Computed values

With r2SCAN, we obtain for SrCoO6Br [P312] (-1% uniaxial strain along [0001]) an a-axis lattice constant of 4.882 angstrom, a cell length c of 5.386 angstrom, a mass density of 4.816 g/cm³, an average distance from each atom to its closest neighbor of 1.897 angstrom, a shortest O–X distance (X in the first shell) of 1.817 angstrom and a maximum first-shell O–neighbour separation r$_{max}$ of 1.873 angstrom. Calculations on LiZn$_3$ [P6$_3$/mmc, No. 194] with r2SCAN+SOC yield an atomic volume of 14 Å³ per atom.